Q: What does DD-r2SCAN give for Pt on Si's site next to Te on Si's site in diamond cubic Si (Fd-3m) (net spin 1 μB at charge +1 and 0 μB at charge 0) (remark: the spin is unsure; such values missed their lab check)?
A: The vertical emission energy for recombination of a conduction band electron with the defect in charge state +1 is 0.37 eV, the vertical absorption energy for exciting an electron from the defect at charge 0 to the conduction band is 0.70 eV, the vertical optical emission energy, defect to valence band, charge 0 before capture is 0.45 eV and the vertical photoionization energy for hole emission from charge state +1 is 0.78 eV.

Q: What does r2SCAN+rVV10 give for initially bare rutile GeO2(110), after replacing 1.9 O per nm² by S (1.07 nm² cell) (remark: from a provisional projection; sensitive to the slab's thickness)?
A: The mean S-Ge ICOHP for added S bonded to 2 Ge is -6.43 eV and the ICOBI-derived mean bond order of S–Ge bonds formed by added S having 2 Ge in the first coordination shell is 0.85.

Q: What does HISS give for Se incorporated on the As sublattice complexed with a vacancy on the As sublattice in zinc-blende gallium arsenide (net spin 0 μB at charge +2 and 1 μB at charge +1) (remark: one charge is never the lowest (negative U); the pair isn't bound at some charges; such values missed their lab check)?
A: The vertical emission energy for recombination of a conduction band electron with the defect in charge state +2 is 0.29 eV, the vertical absorption energy for exciting an electron from the defect at charge +1 to the conduction band is 1.44 eV, the vertical optical emission energy, defect to valence band, charge +1 before capture is 0.28 eV and the vertical photoionization energy for hole emission from charge state +2 is 1.43 eV.

Q: What does HSE06 hybrid DFT give for Fe incorporated on the Si sublattice in 3C-silicon carbide (3C polytype, charge +1, spin 1/2, about D2d symmetry, nucleus: Si with 4 C at 1.88 to 1.91 Å, 3.1 Å from the atom with the most spin, mean of 8 alike) (remark: the ground state is unsure; may be spin-contaminated; the isotropic part lacks core polarization)?
A: The eigenvalue of A(²⁹Si) closest to zero is -10.5 MHz, the middle principal silicon-29 HFC value by magnitude is -11.0 MHz and the ²⁹Si principal hyperfine coupling constant of largest magnitude is -13.1 MHz.

Q: What does RPBE on rescaled r2SCAN geometries give for Ar trapped at a vacancy of Ti in Ti2AlC (P63/mmc) (Ar next to 5 Ti and 7 Al, one Al atom moved from its own site to a site of Ti, including the vacancy's formation, Ar taken from Ar gas, removed Ti referred to the pure element) (remark: not checked against measurements)?
A: The E<sub>sol</sub> (no ZPE) is 6.63 eV and the zero-point-corrected dissolution energy (zero-point term from r²SCAN) is 6.67 eV.

Q: What does harmonic transition-state theory on optB88-vdW//rev-vdW-DF2 give for the reaction Rh(CH<sub>2</sub>CHCH<sub>2</sub>)(CO)<sub>2</sub>* → Rh(CO)<sub>2</sub>* + CH<sub>2</sub>CHCH<sub>2</sub>* on Al/Rh-terminated RhAl(110) precovered with 4.0 C<sub>2</sub>H<sub>5</sub> per nm² (1.01 nm² cell) (remark: the same calculation in rev-vdW-DF2 missed its lab check on clean surfaces' barriers; DFT didn't follow the whole path; may be too fast, as any rise to the separated fragments isn't counted)?
A: The log10 of the unblocked reaction probability per gas-surface encounter at 300 °C (no blocking by the layer) is 0.0.

Q: What does rev-vdW-DF2 give for solid Pt(C9H5F5NO)2 (C9H5F5NO has SMILES [O-]C(=Cc1ccccn1)C(F)(F)C(F)(F)F) (molecular crystal, space group P21/c, 2 formula units per primitive cell, hypothetical packing copied from the Pd analogue) (remark: this method missed its lab check on differences between like compounds; probably too high, as the crystal has no thermal expansion or disorder)?
A: The ΔS<sub>subl</sub> (T = 298 K, P = 1 bar) is 273 J/(mol K).

Q: What does r2SCAN+rVV10//rev-vdW-DF2 give for Ti(N(CH3)2)2Cp adsorbed on Si/Ti-terminated C54-TiSi2(131) (axes a < b < c) (remark: the same calculation in rev-vdW-DF2 missed its lab check)?
A: The formation energy taking Ti(s), CH<sub>4</sub>(g), NH<sub>3</sub>(g) and H<sub>2</sub>(g) as the reference states is 5.32 eV.

Q: What does optB88-vdW//rev-vdW-DF2 give for RhCl(PF₃)₂* → RhCl(PF₃)* + PF₃* on Rh(111) precovered with 11.4 Al atoms/nm² (1.57 nm² cell) (remark: the same calculation in rev-vdW-DF2 missed its lab check on clean surfaces' barriers; the surface itself rearranges; the layer rearranges into a lower form than its reference; an adsorbed state may be short-lived; it may split as it lands; counts from the reactant's rearranged layer; the top may be too high, as its layer is in a higher form than the reactant's; the search may have missed a lower arrangement of the layer)?
A: The energy barrier for the surface reaction from the adsorbed initial state is 1.12 eV.

Q: What does r2SCAN ΔSCF on r2SCAN+rVV10 geometries give for a Cl atom (bonded to Al of the surface; accepting an H bond from N) of reacted SiH2Cl2 (split into ClFH2Si (with F from the slab, with no bond to the surface) and Cl (on Al)) on AlN(10-10), with one F on each top Al and one H on each top N (coverage 1.08 per nm²) (remark: not checked against measurements; other products may be lower)?
A: The chemical shift ΔE<sub>b</sub> of the chlorine 2p3/2 binding energy relative to chlorine bonded to silicon in SiH<sub>2</sub>Cl<sub>2</sub> vapour is -1.22 eV, the initial-state contribution to the Cl 2p3/2 core-level shift relative to Cl bonded to Si in gas-phase SiH<sub>2</sub>Cl<sub>2</sub> is 0.13 eV and the core-hole screening part of the Cl 2p3/2 CLS relative to Cl bonded to Si in an isolated SiH<sub>2</sub>Cl<sub>2</sub> molecule is -1.35 eV.

Q: What does HSE06 hybrid DFT give for Na incorporated on the Al sublattice in alpha-alumina (R-3c) (charge +1, spin 3/2, about C3 symmetry) (remark: the ground state is unsure)?
A: The total spin-up minus spin-down population of the Al atoms is -0.04 electrons, the total spin-up minus spin-down population of the Na atoms is 0.04 electrons and the total spin-up minus spin-down population of the O atoms is 3.00 electrons.

Task: estimate the HSE06 on r2SCAN geometries result for an O atom (bonded to 2 In and 1 Zn at 1.94 to 2.25 Å) in amorphous In-Zn oxide (In:Zn = 1:5) (defect-free, quenched sample 6) (remark: such values missed their lab check; a learned potential made the glass).
Answer: ¹⁷O quadrupolar coupling constant C_Q -2.71 MHz

Q: What does HSE06 (partly with r2SCAN force constants) + T-matrix and Boltzmann transport give for Y on Zn's site in ZnInGaO4 (R3m) (ordered model, charge +1, no free-carrier scattering, 1e20 defects/cm³, 300 K, relaxation-time approximation) (remark: the same calculation in r2SCAN missed its lab check on dopants that give free carriers; the defect's scattering is probably a little low; the real, disordered material conducts heat much less well)?
A: The phonon mean free path Λ corresponding to a normalized cumulative thermal conductivity of 50% is 170 nm.

Q: What does optB86b-vdW on r2SCAN geometries give for vacancy-assisted Ni migration in iridium monosilicide (IrSi) (Pnma) (on Si's site, paired with a vacancy of Si, axes b < a < c) (remark: not checked against measurements; an upper bound; activation energies built on it missed their lab check)?
A: The E<sub>m</sub> along [010] is 0.54 eV, the upper-bound activation energy for migration in three dimensions is 1.59 eV and the maximum saddle-point energy of the dopant-moving jumps, with the lowest dopant–vacancy pair as zero is 0.34 eV.

Task: estimate the HSE06 hybrid DFT result for Ge incorporated on the Zr sublattice complexed with Sr incorporated on the Zr sublattice in monoclinic zirconia (charge -1, spin 1/2, about C1 symmetry, nucleus: Sr with 7 O at 2.29 to 2.57 Å, part of the defect, 4.45 Å from the atom with the most spin) (remark: this charge is never the stable one; the isotropic part lacks core polarization).
Answer: ⁸⁷Sr hyperfine principal value A<sub>1</sub> (ordered by increasing magnitude) -5.51 MHz, ⁸⁷Sr principal hyperfine coupling constant of intermediate magnitude -5.53 MHz and ⁸⁷Sr principal hyperfine coupling constant of largest magnitude -11.7 MHz

Q: What does r2SCAN+rVV10 give for the reaction Ge-Ge + HF → Ge-F + H-Ge of one molecule with one Ge-Ge bond in GeSe (amorphous) (at one 2.55 Å bond picked as typical, with the attacked Ge bonded to 2 Se and 2 Ge, and the leaving Ge to 3 Se and 1 Ge at angles of 105°, 115° and 132° to the bond, at the transition state) (remark: a learned potential made the glass)?
A: The imaginary frequency (rest of the glass fixed) is 114 cm^-1, the interatomic distance between the attacked and leaving germanium atoms is 3.38 angstrom, the d(Ge–F) between the attacked atom and the F from the molecule is 2.29 angstrom, the distance of the transferred hydrogen atom from the molecule's fluorine atom is 1.03 angstrom and the leaving Ge–transferred H separation is 1.90 angstrom.

Task: estimate the HISS result for N on O's site with added F near the interface of amorphous HfO2 on amorphous In2O3 (0.6 Å into the amorphous In2O3 from interface 1) (remark: one site in one model; includes a wider rearrangement of the stack; an unsure charge correction; the defect moves or rebonds away from this site; its depth differs with its charge; not checked against measurements).
Answer: ΔE of the passivation reaction with F<sub>2</sub> molecules as reference, E<sub>F</sub> = midgap of a-In<sub>2</sub>O<sub>3</sub> (ΔE < 0 exothermic) -2.61 eV and passivation reaction energy at the midgap Fermi level of amorphous In<sub>2</sub>O<sub>3</sub>, HF consumed and 1/2 H<sub>2</sub> formed (negative if exothermic) 0.43 eV

Task: estimate the r2SCAN meta-GGA result for an O atom (bonded to 2 In and 1 Ga; 2.74 Å from the defect) at an O vacancy with one H 2.1 Å away (charge -1; as H on metal; the missing O was bonded to 3 In and 1 Zn; the metals nearest to the vacant site are In at 1.6 Å, In at 1.8 Å, Zn at 2.4 Å, In at 2.8 Å and In at 3.5 Å) in a-InGaZnO (In:Ga:Zn = 10:1:1) (remark: such values missed their lab check; a learned potential made the glass; it may ionize in a larger cell; metals trap two of the electrons, and in HSE06 such forms are almost never as stable as charge +1).
Answer: ¹⁷O quadrupolar coupling constant C_Q 3.70 MHz and quadrupole asymmetry parameter η 0.89

Task: estimate the r2SCAN+rVV10 result for the band of the Si-O stretch of OH bonded to Hf and Si (one mode per cell) at the reacting site before the step O-HfCl3* + tBuOH → O-HfCl2(OtBu)* + HCl (earlier: HfCl4 binds at O-H and loses Cl as HCl) on SiO<sub>2</sub>(101) (α-cristobalite, 4.9 single silanols/nm²) (1.6 nm² cell) (remark: not checked against measurements; less sure, as it couples to atoms that were held).
Answer: I<sub>IR</sub> per cell (E ⊥ surface) 40 km/mol

Task: estimate the HSE06 hybrid DFT result for Mg incorporated on the B sublattice in c-boron nitride (charge 0, spin 1/2, about C3v symmetry, nucleus: N with 4 B at 1.56 Å, 4.85 Å from the atom with the most spin, mean of 3 alike).
Answer: ¹⁴N principal hyperfine coupling constant (smallest in magnitude) 0.09 MHz, intermediate-magnitude principal value of the ¹⁴N hyperfine tensor 0.11 MHz, principal ¹⁴N hyperfine coupling constant of largest magnitude 2.44 MHz and core-polarization contribution to the ¹⁴N isotropic hyperfine coupling constant -0.73 MHz

Q: What does r2SCAN meta-GGA give for vacancy-assisted Mg migration in Al1 Ir1 (Pm-3m) (on Ir's site, paired with a vacancy of Ir) (remark: not checked against measurements; the ideal crystal is unstable in this method)?
A: The impurity–vacancy binding energy (positive if attractive) is 0.09 eV.

Q: What does r2SCAN+rVV10 give for a shorted capacitor of polar (Pca21) Hf0.5Zr0.5O2 (001) between O-ended IrO2(100) electrodes (8 cation planes thick, ordered alloy, rutile IrO2 strained to fit the film, abrupt single-domain model, polarization counted from cubic fluorite, with 1/2 O removed for each outermost cation at its top interface, polarized toward the top interface, planes counted from the interface that the polarization points away from) (remark: not checked against measurements; an electrode reconstructed; the film became distorted at an interface)?
A: The layer-averaged cation Bader charge (cation layer 7) is 2.66 e and the layer-averaged cation Bader charge (cation layer 8) is 2.57 e.

Q: What does RPBE//rev-vdW-DF2 give for the reaction OH* → H* + O* on Al/Cu-terminated η2-CuAl(001) (axes b < c < a) (remark: not checked against measurements)?
A: The reaction energy relative to isolated adsorbed species, without coadsorbate interactions is 0.01 eV.

Task: estimate the LAK on r2SCAN geometries result for an H atom (neighbours Ga at 1.56 Å (which has 3 O), Zn at 2.21 Å (3 O); nearest O at 2.59 and 2.72 Å) at interstitial H (charge -1; as H on metal; nearest metals Ga at 1.6 Å, Zn at 2.2 Å, Zn at 2.6 Å, Ga at 3.1 Å and Ga at 3.2 Å) in a-InGaZnO (In:Ga:Zn = 1:2:1) (remark: such values missed their lab check, which had only other elements; a learned potential made the glass; usually not the lowest form at this charge; includes a lasting rearrangement of the glass).
Answer: ²H NMR quadrupolar coupling parameter C_Q 0.076 MHz and quadrupole asymmetry parameter η 0.16